C12H8B2I2 (space group #12) / r2SCAN+rVV10 shifted to the HSE06 gap / refractive index at 589 nm (at 38° from c): 1.79 / refractive index at 589 nm (along b): 2.39 / refractive index at 589 nm (at 35° from a): 2.52
Pd3Cu2Zn (space group #164) / r2SCAN / electrons per atom (filled shells, Pd 4d): 9.5 / band centre from the Fermi level (filled shells, Pd 4d): -2.83 eV / electrons per atom (filled shells, Cu 3d): 9.8 / band centre from the Fermi level (filled shells, Cu 3d): -2.18 eV / electrons per atom (filled shells, Zn 3d): 10 / band centre from the Fermi level (filled shells, Zn 3d): -7.12 eV
NiPtZnAl (space group #99) / r2SCAN / energy of formation: -0.65 eV per atom
LaAu2Al5 (space group #71) / r2SCAN / electrons per atom (filled shells, La 5d): 2.2 / band centre from the Fermi level (filled shells, La 5d): -2.79 eV / electrons per atom (filled shells, La 4f): 0.2 / band centre from the Fermi level (filled shells, La 4f): -1.60 eV / electrons per atom (filled shells, Au 5d): 9.5 / band centre from the Fermi level (filled shells, Au 5d): -6.36 eV
YRuGa5 (space group #123) / r2SCAN / shear modulus: 55.9 GPa / Young's modulus: 141 GPa / Poisson ratio: 0.26 / density: 7.09 g/cm³ / hydrostatic bulk modulus: 96.9 GPa / universal anisotropy index: 0.30
SrTiF6 (space group #225) / r2SCAN shifted to the HSE06 gap / refractive index at long wavelengths: 1.41 / electronic permittivity: 1.99 / refractive index at 589 nm: 1.42 / Abbe number: 53 / onset of direct absorption at 1 per μm: 7.30 eV / calculated onset above band gap: 0.14 eV
Sr2Au7Sb (space group #115) / r2SCAN / resistivity times mean free path along worst axis: 35.6 ×10⁻¹⁶ Ω m²
Hg2CrTa2S6 (space group #12) / r2SCAN+rVV10 / states at Fermi level with spin-orbit coupling: 0.22 per eV per atom
HoTi2Ga4 (space group #139) / r2SCAN / volume: 17.5 Å³ per atom
Rh3In2Ga (space group #65) / r2SCAN / interband ε2 (3 eV): 11 / interband ε2 (5 eV): 6.5
Y8SiTe4Se3 (space group #166) / r2SCAN+rVV10 / plasma frequency: 3.13 eV / rms Fermi velocity: 5.20 ×10⁵ m/s / resistivity times mean free path: 27.7 ×10⁻¹⁶ Ω m² / lowest plasma frequency: 2.40 eV / highest plasma frequency: 3.44 eV / resistivity times mean free path along best axis: 23.3 ×10⁻¹⁶ Ω m²
Sr4AsSe2I (space group P2/m) / r2SCAN+rVV10 / energy above hull: 59 meV/atom / cohesive energy: 4.20 eV/atom / density: 4.54 g/cm³ / formation energy with spin-orbit coupling: -1.984 eV/atom
YbFe2 (space group P63/mmc) / r2SCAN / largest spin moment within a sphere: 2.76 μB / best other order less best altermagnet: -128 meV per magnetic atom
Y5Au4Zn (space group #123) / r2SCAN / unscreened plasma energy of free electrons: 4.57 eV / least unscreened plasma energy over polarisations: 3.93 eV / lowest plasmon: 12.16 eV / plasmonic quality −ε1/ε2 at 633 nm: 0.31 / sunlight absorbed by an opaque piece: 40 % / daylight through a 10 nm film: 45 %
HfMn3B2 (space group #191) / r2SCAN / sizes of spin moments (with spin-orbit coupling, Hf): 0.30 μB / sizes of spin moments (with spin-orbit coupling, Mn): 2.01 μB / sizes of spin moments (with spin-orbit coupling, B): 0.16 μB / net spin moment (with spin-orbit coupling): 5.63 μB per formula unit
Hf3NbAl2C2 (space group #156) / r2SCAN (remark: metallic, and in good metals electrons carry most of the heat) / electronic thermal conductivity by Wiedemann Franz at 300 K: 28 W/(m K) / bulk over shear modulus: 1.33 / longitudinal sound speed: 5.80 km/s / transverse sound speed: 3.56 km/s / mean sound speed: 3.93 km/s / Debye temperature: 464 K / minimum lattice thermal conductivity: 1.1 W/(m K)
TlCuO (space group #119) / r2SCAN / nearest neighbours (Cu–O): 1.84 Å / nearest neighbours (Tl–O): 2.45 Å
LiSrYS3 (space group #12) / r2SCAN / nearest neighbours (Li–S): 2.49 Å / nearest neighbours (Y–S): 2.71 Å / nearest neighbours (Sr–S): 2.96 Å
EuOsRhSi2 (space group #119), europium-151 Mössbauer spectra / r2SCAN / isomer shift against EuF3 (Eu): -6.4 mm/s / quadrupole coupling (Eu): -19.08 mm/s / field gradient Vzz (Eu): -15.2 ×10²¹ V/m² / field gradient's asymmetry (Eu): 0.00
Li2TlF5 (space group Cmcm) / r2SCAN / field gradient Vzz (Li): -0.039 ×10²¹ V/m² / field gradient's asymmetry (Li): 0.57 / quadrupole coupling size (Li): 0.038 MHz / highest NQR line (Li): 0.020 MHz / field gradient Vzz (Tl): 21.4 ×10²¹ V/m² / field gradient's asymmetry (Tl): 0.65
La7Rh5In6Ge3 (space group P-6) / r2SCAN / electrons per atom (filled shells, Ge 4p): 2.9 / band centre from the Fermi level (filled shells, Ge 4p): -2.18 eV
ZrPt5Al (space group #123) / r2SCAN / mean Bader charge (Zr): 1.96 e / mean Bader charge (Pt): -0.84 e / mean Bader charge (Al): 2.22 e
Mo5C2 (space group #15) / r2SCAN / elastic constant (C44): 155 GPa / elastic constant (C55): 112 GPa / elastic constant (C66): 117 GPa / elastic constant (C15): 22.7 GPa / elastic constant (C25): 0.5 GPa / elastic constant (C35): -22.4 GPa
RbVP2O7 (space group #14) / r2SCAN+U / electron mass (along c): 4.5 m_e / electron mass (along b): 9.2 m_e
Cu2CrSiS4 (space group #121) / r2SCAN / energy of formation: -0.62 eV per atom
Li4Sm3TbTe8 (space group #166) / r2SCAN+rVV10 / distance to the next valence band: 0.03 eV
MgAgBi (space group #160) / r2SCAN+rVV10 / unscreened plasma energy of free electrons: 3.48 eV / least unscreened plasma energy over polarisations: 3.25 eV / lowest plasmon: 10.52 eV / plasmonic quality −ε1/ε2 at 633 nm: 0.01 / sunlight absorbed by an opaque piece: 45 % / daylight through a 10 nm film: 21 %
YPd14Au (space group P4/mmm) / r2SCAN / states at the Fermi level: 1.31 per eV per atom
Fe2GeI8 (space group C2/m) / r2SCAN+U+rVV10 / sizes of spin moments (with spin-orbit coupling, Fe): 3.77 μB
LiAcPu2N4 (space group #63) / r2SCAN / sizes of spin moments (with spin-orbit coupling, Pu): 3.44 μB / sizes of spin moments (with spin-orbit coupling, N): 0.14 μB / net spin moment (with spin-orbit coupling): 7.70 μB per formula unit
FrAg3S2 (space group #164) / r2SCAN+rVV10 / energy of formation: -0.47 eV per atom
Sc4CoIn3 (space group #123) / r2SCAN / field gradient Vzz (Co): 3.61 ×10²¹ V/m² / field gradient's asymmetry (Co): 0.00 / quadrupole coupling size (Co): 36.6 MHz / highest NQR line (Co): 7.85 MHz